Computed values

Crystal & Functional & Result \\
\hline
orthorhombic P(010) with a cubic YMg(110) overlayer & r²SCAN+rVV10 & shortest film–substrate distance 2.76 Å; interface dipole Δ -0.73 eV \\
monoclinic Y$_{2}$SiO$_{5}$(20$\bar{1}$) with an α-Co$_{2}$Si(100) overlayer & r²SCAN+rVV10 & shortest film–substrate distance 1.85 Å; interface dipole Δ 0.75 eV \\
cubic Cu$_{3}$NbS$_{4}$(110) with a tetragonal MgF$_{2}$(100) overlayer & r²SCAN+rVV10 & shortest film–substrate distance 1.99 Å \\
cubic Yb(111) with a pyrochlore Bi$_{2}$Ru$_{2}$O$_{7}$(111) overlayer & r²SCAN+rVV10 & shortest film–substrate distance 2.16 Å \\
cubic CeO$_{2}$(111) with a body-centered cubic Mo(111) overlayer & r²SCAN+rVV10 & shortest film–substrate distance 1.94 Å; interface dipole Δ -0.49 eV \\
α-SrTa$_{2}$O$_{6}$(100) with a tetragonal Hf$_{5}$Te$_{4}$(110) overlayer & r²SCAN+rVV10 & shortest film–substrate distance 2.10 Å; interface dipole Δ 0.45 eV \\
columbite-type CaNb$_{2}$O$_{6}$(100) with a cubic ZrRu(110) overlayer & r²SCAN+rVV10 & shortest film–substrate distance 2.13 Å; interface dipole Δ 3.78 eV \\
cubic GeTe(110) with an orthorhombic Cu$_{2}$GeTe$_{3}$(010) overlayer & r²SCAN+rVV10 & shortest film–substrate distance 2.60 Å; interface dipole Δ -0.16 eV \\
SiO$_{2}$(110) [I$\bar{4}$2d] with a trigonal SrMg$_{2}$N$_{2}$(10$\bar{1}$1) overlayer & r²SCAN+rVV10 & shortest film–substrate distance 1.67 Å \\
P-62m TaN(10-11) on Cmce BaSiN2(010) & r²SCAN+rVV10 & shortest film–substrate distance 2.95 Å; interface dipole Δ 2.21 eV \\
Cmcm TiSi2(010) on Fm-3m CaS(100) & r²SCAN+rVV10 & shortest film–substrate distance 2.76 Å; interface dipole Δ 0.80 eV \\
I-43d Bi4Si3O12(100) on P41212 SiO2(001) & r²SCAN+rVV10 & shortest film–substrate distance 1.61 Å \\
trigonal HfSe$_{2}$(0001) with a tetragonal FePt(001) overlayer & r²SCAN+rVV10 & shortest film–substrate distance 2.33 Å; interface dipole Δ -0.45 eV \\
P6422 TaSi2(0001) on P4/nmm LaSF(001) & r²SCAN+rVV10 & shortest film–substrate distance 2.51 Å; interface dipole Δ -0.39 eV \\
cubic SrN$_{2}$O$_{6}$(100) with an orthorhombic Ti$_{9}$Se$_{2}$(010) overlayer & r²SCAN+rVV10 & shortest film–substrate distance 1.74 Å; interface dipole Δ -0.62 eV \\
tetragonal CdSnAs$_{2}$(100) with a rhombohedral Ti$_{8}$C$_{5}$(01$\bar{1}$2) overlayer & r²SCAN+rVV10 & shortest film–substrate distance 2.40 Å; interface dipole Δ -0.62 eV \\